| formula | symmetry | system | method | remark | strain derivative of the defect formation energy for uniaxial stress along [100] (tensile strain positive), maximum over defect orientations [meV/%] |
|---|---|---|---|---|---|
| L12 Al3Sc | No. 221 | substitutional Fe on the Al site | RPBE | not checked against measurements | 17 |